tetragonal FePd(100)/trigonal Te(10-10) stack; r²SCAN+rVV10 (remark: this method failed a lab check: work of separation); work of separation 2.07 J m-2